We ran r2SCAN+rVV10 on RbLi₂TeI (I4mm, No. 107) and found that its in-plane (ab) hole effective mass is 0.84 m₀ and its hole effective mass along [001] is 32 m₀.

When ScRh₂Ga (Fm-3m, No. 225) is calculated with r2SCAN meta-GGA, the lightness in the CIE L*a*b* color space is 74, the a* (CIELAB colour) is 9, the b* is 7 and the C* is 11.